PBE+D3(BJ) run on divanadium pentoxide [C2/m] finished: shortest distance from V to another atom = 1.790 Å
PBEsol run on oxovanadium(V) phosphate [C2/m] finished: shortest distance from V to another atom = 1.567 Å